First-principles data

| crystal | symmetry | system | method | remark | result |
|---|---|---|---|---|---|
| amorphous-phase InGaZnO4 | - | O atom (of a hydroxyl; neighbours Zn at 2.03 Å (which has 4 O), In at 2.19 Å (5 O), Zn at 2.42 Å (5 O); H at 0.977 Å; 0.98 Å from the defect) at interstitial H (charge +1; as a hydroxyl; nearest metals Ga at 2.3 Å, Zn at 2.5 Å, Zn at 2.5 Å, In at 2.6 Å and Zn at 2.7 Å), broadening = 1 eV, energy calibrated to expt. ZnO peak | r2SCAN with half a core hole | not checked against measurements; a learned potential made the glass | cross section at the 1st of 2 maxima in the O K-edge NEXAFS spectrum 1.11 Mb; O K-edge absorption cross section at the 2nd of 2 peaks 1.15 Mb |
| gas-phase dissociative ionization e⁻ + SnCl4(NMe3) → SnCl3(NMe3) + Cl⁺ + 2 e⁻ | - | - | B2GP-PLYP-D3(BJ)//ωB97X-D3(BJ) | not checked against measurements | thermochemical threshold Eth(0 K) 16.16 eV |
| clean Co(0001) surface | - | reaction Ta(NMe2)5 → Ta(NMe2)4* + NMe2* (Ta(NMe2)5 = pentakis(dimethylamido)tantalum), in-plane cell area 0.84 nm² | optB88-vdW//r2SCAN+rVV10 | r2SCAN+rVV10 missed its lab check on barriers; crowded by its periodic images | activation barrier from the adsorbed state 0.93 eV; apparent activation energy relative to the separated reactants -0.55 eV |
| fourth transition state in the aqueous cleavage of the Si-O bond of Si(OH)F2-OSiH3 (a cluster model of SiO2) by HF2⁻ | - | 2 further explicit waters, etchant at 1 mol/L, associative path; at this point: Si-O breaks | ωB97M-V/SMD//B3LYP-D4 | - | Si-O Wiberg bond order (bond to the leaving group) 0.07; IAO net charge q(Si) of the central atom 2.03 e; net atomic charge of the leaving O from IAO population analysis -0.91 e |
| cubic boron arsenide | F-43m | substitutional molybdenum impurity at the boron site, net charge -1 e | r2SCAN | - | isotropic on-site force constant of Mo 27.1 eV/Å² |
| amorphous mixed oxide of indium, gallium and zinc in the atomic proportions 2:3:1 | - | In atom (with a share of the trapped electrons; neighbours O at 2.12, 2.17, 2.33, 2.38 and 2.53 Å; nearest metal Zn at 2.70 Å; 2.52 Å from the defect) at interstitial H (charge -1; as a hydroxyl; nearest metals Ga at 2.3 Å, Ga at 2.4 Å, Ga at 2.5 Å, In at 2.5 Å and In at 2.8 Å) | r2SCAN | such values missed their lab check, which had only other elements; a learned potential made the glass; it may ionize in a larger cell; metals trap two of the electrons, and in HSE06 such forms are almost never as stable as charge +1; the sign means little, as η is near 1 | ¹¹⁵In NMR quadrupolar coupling parameter C_Q -155 MHz; quadrupole asymmetry parameter η 0.92 |
| CH3 adsorbed on Ir(111) precovered with 5.8 CH3C per nm² | - | 1.03 nm² cell | r2SCAN+rVV10//rev-vdW-DF2 | the same calculation in rev-vdW-DF2 missed its lab check on clean surfaces | ΔE_ads (negative for stable adsorption) -2.04 eV; adsorption energy penalty vs. the clean surface (positive = weaker binding) 0.12 eV |
| the reaction CH3C(CH)CH2* → CH3C(CH)CH* + H* on W(110) | - | - | rev-vdW-DF2 | not checked against measurements | reaction energy at infinite separation of the adsorbed species -0.54 eV |
| Cl at the Σ11 (113)[1-10] symmetric tilt grain boundary in bcc Mo | - | one solute atom per 0.99 nm² | RPBE | the same calculation in r2SCAN missed its lab check | segregation energy at the most stable site, relative to a substitutional site in bulk Mo (negative = favorable segregation) -2.20 eV |
| reaction star-C4* → CCC* + C* on Al/Sc-terminated Al3Sc(111) | - | star-C4: three bare carbon atoms around a fourth | optB88-vdW//rev-vdW-DF2 | the same calculation in rev-vdW-DF2 missed its lab check | intrinsic activation energy of the surface step, from the adsorbed reactant 1.83 eV |
| (100) surface of tetragonal (P42/nmc) Hf0.5Zr0.5O2 | - | indexed on the primitive cell, with water at a chemical potential of -1.5 eV from a free molecule's energy at 0 K, lowest termination found | r2SCAN+rVV10 | not checked against measurements | water coverage 2.7 H2O per nm² |
| gaseous Si(CF3)2 | - | name: bis(trifluoromethyl)silicon | ωB97X-D3(BJ) | - | zero point energy (ZPE) 0.759 eV |
| short-circuited Zr(0001)/wurtzite AlN(0001)/Zr(0001) capacitor | - | 8 cation planes thick, hcp Zr strained to fit the film, single domain | LDA on r2SCAN+rVV10 geometries | the same calculation in r2SCAN+rVV10 missed its lab check; an electrode reconstructed; an interface reacted; includes any change in the interface's bonding | ΔφBn on switching P from pointing toward the electrode to pointing away from it -0.44 eV |
| amorphous indium zinc oxide with an atomic In:Zn ratio of 1:3 | - | In atom (bonded to 5 O; 3.82 Å from the defect) at an O vacancy (charge +2; the missing O was bonded to 2 In and 2 Zn; nearest metals In at 2.1 Å, Zn at 2.6 Å, Zn at 2.6 Å, In at 2.7 Å and Zn at 3.2 Å) | r2SCAN | such values missed their lab check, which had only other elements; a learned potential made the glass; includes a lasting rearrangement of the glass | ¹¹⁵In NMR quadrupolar coupling parameter C_Q 259 MHz; quadrupole asymmetry parameter η 0.65 |
| hydrogen transfer from adsorbed CH2CH to the Si-terminated TiSi(210) surface (b < c < a setting) to form adsorbed CH2C | - | - | rev-vdW-DF2 | - | transition-state C–H bond length for the bond being broken 1.73 Å; absolute value of the transition-state imaginary frequency, frozen slab 980 cm-1; net Bader charge of the adsorbate at the transition state -1.51 e; zero-point energy correction to the forward activation energy -0.14 eV |
| antiparallel bilayer of HfS2 on GaS with its upper layer shifted 1/6 of the cell's long diagonal from AbbA AcB stacking | - | sites lettered from the bottom, anions in capitals, strained to a common lattice, AbbA BaC is at 1/3 | r2SCAN+rVV10 | not checked against measurements | total energy minus that of the AbbA BaC structure 34.60 meV per unit cell; d_int (distance between the layers' facing atomic planes) 3.454 Å; electrostatic potential jump from the vacuum below to the vacuum above -68.1 mV |
| a free-standing (110) film of 5 cation layers cut from polar orthorhombic (Pmn21) HfO2 | - | indexed on a 3.4 × 5.1 × 3.8 Å cell, at -3% biaxial strain, bare | r2SCAN+rVV10 | not checked against measurements; the k-mesh can miss a band edge | VBM depth below the mean vacuum level of the two faces 7.26 eV; Eea averaged over the two sides 2.81 eV; theoretical band gap Eg (counting any surface states) 4.45 eV |
| hexagonal gallium nitride | - | substitutional ruthenium impurity at the gallium site, lowest-energy configuration for each charge state | HSE06 | not checked against measurements | relaxation volume in charge state 0 3.4 Å^3; slope of the defect formation energy versus biaxial strain in the (001) plane (tensile positive) for charge state 0 -115 meV/%; dE_f/dε for uniaxial stress ∥ [100] (ε > 0 in tension, q = 0, min. over orientations) -80 meV/%; dE_f/dε for uniaxial stress ∥ [100] (ε > 0 in tension, q = 0, max. over orientations) -19 meV/% |
| bare, unpassivated (110) RuAl | - | C atom (in CH3; bonded to 3 H, and to Al and 2 Ru of the surface) of reacted GaMe3 (split into CH3Ga (on Ru), CH3 (on Ru) and CH3 (on Al and Ru)), at a coverage of 1.00/nm² | r2SCAN ΔSCF on r2SCAN+rVV10 geometries | not checked against measurements; other products may be lower | C 1s core-level shift relative to C bonded to 3 H and Ga in gas-phase GaMe3, with the work function of the adsorbate-free surface added -0.65 eV; initial-state part of the C 1s shift (relative to C bonded to 3 H and Ga in gaseous GaMe3, after adding the adsorbate-free surface's work function) 2.51 eV; final-state (screening) part of the C 1s shift (relative to C bonded to 3 H and Ga in gaseous GaMe3, after adding the adsorbate-free surface's work function) -3.16 eV |
| cubic indium arsenide | F-43m | substitutional nitrogen impurity at the arsenic site, neutral charge state | HSE06 (partly with r2SCAN force constants) + T-matrix and Boltzmann transport | the same calculation in r2SCAN missed its lab check | phonon thermal conductivity at 300 K and a defect density of 1 × 10¹⁷ cm⁻³ 27.2 W/m·K; lattice thermal conductivity (LTC) with 1 × 10^18 defects/cm^3 at T = 300 K 27.2 W/m·K; phonon thermal conductivity at 300 K and a defect density of 1 × 10¹⁹ cm⁻³ 26.2 W/m·K; lattice thermal conductivity at 300 K for a defect concentration of 1 × 10²⁰ cm⁻³ 21.0 W/m·K; phononic thermal conductivity at 300 K with 1 × 10²¹ defects per cubic centimetre 11.0 W/m·K |
| Hf0.5Zr0.5O2 in the antipolar Pbca structure with a cation-site Ge doping level of 6.25% | - | in-plane cell vectors of the polar phase's (111) plane scaled by -2% biaxial strain, own orientation of lowest energy, one special quasi-random Hf15Zr15Ge2O64 cell | HSE06 on r2SCAN+rVV10 geometries | not checked against measurements | shift of the highest occupied level from its position in the polar Pca2_1 film, using anion alignment 0.09 eV; conduction-band offset relative to the polar Pca21 film (anion-aligned) -0.25 eV |
| gaseous Co(MeCp)2 | - | name: bis(methylcyclopentadienyl)cobalt | ωB97X-D3(BJ) | - | length of the shortest bond between central Co and ligand C 2.081 Å; longest Co–C distance from the central atom to a ligand 2.138 Å; MeCp-Co-MeCp angle 179 degrees |
| layered hexagonal (held flat) GaN with Sc on 16.7% of the cation sites, with the dopants confined to every second basal plane | - | stress-free, Ga40Sc8N48 cell | HSE06 on r2SCAN+rVV10 geometries | not checked against measurements | energy above the wurtzite phase 350.6 meV per formula unit |
| clean Ru(0001) surface | - | reaction AlMe2(OiPr) → AlMe(OiPr)* + Me* (AlMe2(OiPr) = isopropoxodimethylaluminium) at a full inhibitor layer of (dimethylamino)trimethylsilane (bound by SiMe3(NMe2) → SiC5H14N* + ½ H2; 1.9 per nm²), in-plane cell area 1.57 nm² | rev-vdW-DF2//r2SCAN+rVV10 | not checked against measurements; the inhibitors move aside, over an unknown barrier | reaction energy from the separated reactants to the adsorbed products -1.07 eV |